[HSE06] ordered PbS0.5Te0.5 (Fddd), I41/amd atomic arrangement: atomic volume = 30.8 Å³ per atom
[WC] Ba4AsSe3 (Pm-3m): mean density of states in a window of roughly ±0.2 eV centred on EF = 0.522 states/eV per atom, VRH shear modulus G = 19.59 GPa, aggregate Young's modulus Y (VRH) = 50.37 GPa, elastic tensor component C11 = 85.81 GPa, elastic tensor component C12 = 15.84 GPa, elastic tensor component C44 = 13.01 GPa
[PBEsol] Mg5ZnSSe5 (R3): calculated smallest valence-to-conduction band gap at the same k-point = 2.375 eV
[PBEsol] RuGaO3 (R-3), constrained to the RuAlO3 lattice: average nearest-neighbor distance = 1.898 Å, mean bond length between the Ga site and its 6 nearest neighbours = 1.959 Å
[PBEsol] SrCu2GeSb2 (P-3m1) (remark: without LO-TO splitting): highest optical phonon frequency at Γ = 152 cm-1
[HSE06] NaBrF (I4/mmm): calculated energy band gap = 2.20 eV
[r2SCAN] Hf2PdSi2 (P4/mbm): formation energy from the elements = -0.88 eV/atom
[HSE06] Ga2Al5P7 (R3m): atomic volume = 20.4 Å³ per atom
[EAM (force field)] Ni6PtPd (Fm-3m): VRH shear modulus G = 68.75 GPa, aggregate Young's modulus Y (VRH) = 184.5 GPa, elastic tensor component C11 = 246.5 GPa, elastic tensor component C12 = 168.8 GPa, elastic tensor component C44 = 100.7 GPa, Hill-averaged Poisson ratio = 0.342
[PET-OMat-S (machine-learned potential)] Ir8Ge (I4/mmm): formation energy from the elements = 0.08 eV/atom
[vdW-DF] YMnCuP2 (I-4m2) (remark: not the ground state): calculated energy band gap = 0.00 eV
[r2SCAN+rVV10] Ag5Ni3 (P2/m): formation energy from the elements = 0.21 eV/atom
[LDA] ordered MgP0.5As1.5 (Cmc21): calculated smallest valence-to-conduction band gap at the same k-point = 0.760 eV
[SevenNet-0 (machine-learned potential)] HgBe2Zn2STe4 (P1): lowest zone-centre optic mode frequency (negative when imaginary) = 29.99 cm-1
[PET-OMat-S (machine-learned potential)] Mn3Cu2Mg3 (Immm): VRH shear modulus G = 35.04 GPa, aggregate Young's modulus Y (VRH) = 88.45 GPa, Hill-averaged Poisson ratio = 0.262, aggregate compressional wave velocity VP = 4.719 km s⁻¹, transverse elastic wave velocity in the polycrystal = 2.679 km s⁻¹, θD^el = 355.6 K
[r2SCAN] CrCo3 (I4/mmm), +1% biaxial strain parallel to (001): net magnetic moment μ = 1.29 μB/atom
[PBEsol+DMFT] TiSn3Se8, sheet: largest screened d-shell local moment in the paramagnetic phase = 0.000 μB, maximum short-time (τ = 0) d-shell moment = 1.428 μB, quasiparticle mass renormalization = 1.020
[PBEsol] WMoS3Te, atomically thin sheet, biaxial strain ε∥ = +0.8%: directional harmonic mean hole mass ⟨1/mh*⟩⁻¹ = 4.153 m₀, energy relative to the unstrained structure = 1.670 meV atom⁻¹, average in-plane stress σ2D (+ tensile, − compressive) = 1.218 N/m
[HSE06] HfTaSe3Te (Pm): mean density of states in a window of roughly ±0.4 eV centred on EF = 0.355 states/eV per atom
[SCAN] monoclinic ZnWO4: electron effective mass = 1.37 m₀
[SG4] HfTaSi4C6 (Cm): mean density of states in a window of roughly ±0.4 eV centred on EF = 0.263 states/eV per atom
[PBEsol] LaBi2O4Cl (P4/mmm), -0.5% biaxial strain in the (001) plane: atomic volume = 17.3 Å³ per atom
[PBEsol+U] tetragonal BiFeO3, -1.2% [110] uniaxial strain: net magnetic moment μ = 0.00 μB/atom [experimental value: BiFeO3 (perovskite): saturation moment per atom 0.01 μB (in a saturating field, 5 K, weak ferromagnetism of canted antiferromagnet, epitaxial film, SQUID magnetometry)]
[LAK] K2AgMnBr6 (C2/m), treated as non-magnetic (remark: doubtful: it includes the strain energy of another functional's geometry): energy relative to the FM-initialized state = 3501 meV per Mn atom